DFT results

α-cristobalite SiO2(101) with 4.9 single silanols per nm², reaction O-La(C5H5)2* + H2O → O-La(C5H5)(OH)* + CpH (co-reactant's ligand exchange; following O-H* + LaCp3 → O-La(C5H5)2* + CpH; the grafted La is bonded to two O and two OH of the surface), 1.63 nm² cell by HSE06-D3(BJ)//r2SCAN+rVV10 (remark: not checked against measurements) => adsorption energy before reaction (negative if bound) -0.80 eV, reaction energy (from the separated reactants to the separated products) 0.31 eV, reaction energy (from the separated reactants to the adsorbed products, before desorption) -0.15 eV, desorption energy of the gaseous product 0.46 eV
fluorinated α-Al2O3 (0001) surface with an F coverage of 10.2 nm⁻², ligand transfer F* + Zn(C2H5)2 → C2H5* + ZnF(C2H5), which hands C2H5 to a top Al atom (originally bonded to 2 O and 2 F), 1.37 nm² surface cell by HSE06-D3(BJ)//r2SCAN+rVV10 (remark: not checked against measurements; the starting site has a lower form) => adsorption energy before reaction (negative if bound) -0.77 eV, reaction energy (from the separated reactants to the separated products) 0.35 eV, reaction energy (from the separated reactants to the adsorbed products, before desorption) -0.78 eV, desorption energy of the gaseous product 1.13 eV
Ge(110) surface with each topmost Ge atom bonded to one H atom, etch step Cl2(g) → Cl (on a further Ge) + Cl (on the site's own Ge), with the surface's Ge-Ge and Ge-Ge parted, and Ge-H formed (the first reaction of Cl2 near the Ge-Ge chain bond of (*Ge)(*GeH)2GeH), 1.36 nm² surface cell by HSE06-D3(BJ)//r2SCAN+rVV10 (remark: not checked against measurements) => adsorption energy before reaction (negative if bound) -0.20 eV, reaction energy (from the separated reactants to the product) -1.09 eV
bare InP(110), reaction NH3(g) → NH2* + H* (dissociative adsorption; NH2 goes to the In atom and H to the P atom) at two bonded surface atoms (bare In and bare P), 1.47 nm² supercell by HSE06-D3(BJ)//r2SCAN+rVV10 (remark: not checked against measurements) => adsorption energy before reaction (negative if bound) -1.26 eV, reaction energy (from the separated reactants to the product) 0.70 eV, reaction energy (from the separated reactants to the product, at the best site found) -0.15 eV
clean ZnO(10-10) (wurtzite), reaction MeOH → OMe* + H* (dissociative adsorption), 1.34 nm² surface cell by rev-vdW-DF2//r2SCAN+rVV10 (remark: not checked against measurements) => adsorption energy before reaction (negative if bound) -1.28 eV, reaction energy (from the separated reactants to the product) -0.84 eV, reaction energy (from the separated reactants to the product, at the best site found) -1.16 eV
clean GaAs(110) surface under −1.5% in-plane strain, reaction AsH3(g) → AsH2* + H* (dissociative adsorption; AsH2 goes to the Ga atom and H to the As atom) at two bonded surface atoms (bare Ga and bare As), 1.31 nm² surface cell by r2SCAN+rVV10 (remark: not checked against measurements) => adsorption energy before reaction (negative if bound) -0.65 eV, reaction energy (from the separated reactants to the product) -0.15 eV, reaction energy (from the separated reactants to the product, at the best site found) -0.73 eV
(0001) face of β-Si3N4 bearing 6.0 NH2 and 6.0 NH per 100 Å², reaction N-H* + InCl3 → N-InCl2* + HCl (first ligand exchange), 1.50 nm² supercell by rev-vdW-DF2//r2SCAN+rVV10 (remark: not checked against measurements) => adsorption energy before reaction (negative if bound) -1.83 eV, reaction energy (from the separated reactants to the separated products) -0.03 eV, reaction energy (from the separated reactants to the separated products, at the best site found) -0.47 eV, reaction energy (from the separated reactants to the adsorbed products, before desorption) -1.02 eV, desorption energy of the gaseous product 0.99 eV
hydroxylated rutile SnO2 (110) surface with terminal and bridging OH densities of 4.7 and 4.7 nm⁻² respectively, reaction O-H* + InMe3 → O-InMe2* + CH4 (first ligand exchange), 1.29 nm² surface cell by RPBE//r2SCAN+rVV10 (remark: not checked against measurements; sensitive to the slab's thickness) => adsorption energy before reaction (negative if bound) 0.16 eV
Cl-covered Si(111), reaction SiH4(g) + Cl* → SiH3* + HCl(g) (exchange with a surface group; the two bonds swap partners) at a surface Si atom, 1.15 nm² cell by r2SCAN+rVV10 (remark: not checked against measurements) => adsorption energy before reaction (negative if bound) -0.14 eV, reaction energy (from the separated reactants to the separated products) 0.64 eV, reaction energy (from the separated reactants to the adsorbed products, before desorption) 0.46 eV, desorption energy of the gaseous product 0.18 eV
fluorinated monoclinic ZrO2(-111), with 18.0 F per nm², ligand transfer F* + AlCl(CH3)2 → CH3* + AlFCl(CH3), which hands CH3 to a top Zr atom (originally bonded to 5 F and 3 O; already with 1 CH3 in place of as many F), 1.33 nm² cell by r2SCAN+rVV10 (remark: not checked against measurements; the starting surface has a lower form; the surface is metastable, as it has a lower form) => adsorption energy before reaction (negative if bound) -1.49 eV, reaction energy (from the separated reactants to the separated products) 0.77 eV
H/AlN(0001), with the reaction site excluded from the H coverage, reaction GaCl(g) + NH2* → NH(GaHCl)* (insertion in a surface bond) at a surface Al atom, three-quarters of the surface atoms H-terminated, an adjacent Al among them, A = 1.00 nm² per cell by rev-vdW-DF2//r2SCAN+rVV10 (remark: not checked against measurements; the surface rearranged as it relaxed) => adsorption energy before reaction (negative if bound) -2.06 eV
hydroxylated monoclinic HfO2(-111), with 2.3 terminal OH, 2.3 bridging OH and 2.3 H2O per nm², reaction O-H* + MoO2Cl2 → O-MoO2Cl* + HCl (first ligand exchange), 1.31 nm² cell by HSE06-D3(BJ)//r2SCAN+rVV10 (remark: not checked against measurements; includes a rearrangement of the surface; other bonds change too) => adsorption energy before reaction (negative if bound) -2.26 eV
Si0.5Ge0.5(100)-2×1 with one H saturating the dangling bond of each dimer atom, etch step (*Ge)(*Si)(*SiH)GeH + H2O2(g) → (*Si)(*SiH)GeH(OH) + *Ge(OH) (H2O2 breaking the Ge-Ge back bond), Ge centre, starting bond lengths Ge–H 1.54 Å, Ge–Si 2.40 Å, Ge–Si 2.46 Å, Ge–Ge 2.44 Å, 2.44 Å bond cleaved, surface area per cell 1.22 nm² by rev-vdW-DF2//r2SCAN+rVV10 (remark: not checked against measurements; one random arrangement of the alloy) => adsorption energy before reaction (negative if bound) -0.30 eV, reaction energy (from the separated reactants to the product) -2.68 eV
bare InAs(110), etch step CHF3(g) → CHF2 (on 1 As) + F (on 1 In) (CHF3 breaking its C-F bond), 1.57 nm² cell by HSE06-D3(BJ)//r2SCAN+rVV10 (remark: not checked against measurements) => adsorption energy before reaction (negative if bound) -0.28 eV, reaction energy (from the separated reactants to the product) -0.35 eV
H-covered InN(0001), reaction N2H4(g) + H* → N2H3* + H2(g) (exchange with a surface group; the molecule's H atom bonds to the surface group's H atom, and the rest of the molecule stays on the surface) at a surface In atom, H on three top atoms in four, 1.30 nm² cell by HSE06-D3(BJ)//r2SCAN+rVV10 (remark: not checked against measurements; other bonds change too) => adsorption energy before reaction (negative if bound) -1.94 eV, reaction energy (from the separated reactants to the separated products) -0.90 eV, reaction energy (from the separated reactants to the adsorbed products, before desorption) -1.03 eV, desorption energy of the gaseous product 0.13 eV
ScF3(100) at its fivefold site, ligand transfer F* + SiCl3(CH3) → Cl* + SiFCl2(CH3), which hands Cl to a top Sc atom (originally bonded to 5 F), 1.62 nm² surface cell by RPBE//r2SCAN+rVV10 (remark: not checked against measurements) => adsorption energy before reaction (negative if bound) 0.16 eV, reaction energy (from the separated reactants to the separated products) -0.12 eV, reaction energy (from the separated reactants to the adsorbed products, before desorption) 0.32 eV, desorption energy of the gaseous product -0.45 eV
fluorinated β-Ga2O3(010) with 11.6 F/nm², ligand transfer F* + B(NMe2)3 → NMe2* + BF(NMe2)2, which hands NMe2 to a top Ga atom (originally bonded to 3 F and 2 O), 1.37 nm² surface cell by HSE06-D3(BJ)//r2SCAN+rVV10 (remark: not checked against measurements; the surface is metastable, as it has a lower form) => adsorption energy before reaction (negative if bound) -1.22 eV, reaction energy (from the separated reactants to the separated products) -1.18 eV, reaction energy (from the separated reactants to the adsorbed products, before desorption) -1.76 eV, desorption energy of the gaseous product 0.58 eV
bare NiAl(110), etch step CH3Cl(g) → CH3 (on 1 Al) + Cl (on 1 Al and 2 Ni) (CH3Cl breaking its C-Cl bond), 0.92 nm² cell by rev-vdW-DF2//r2SCAN+rVV10 (remark: not checked against measurements) => adsorption energy before reaction (negative if bound) -0.32 eV, reaction energy (from the separated reactants to the product) -1.02 eV, energy of the same dissociation (from the separated reactants to its lowest product found, which may be bonded otherwise than in the equation) -1.08 eV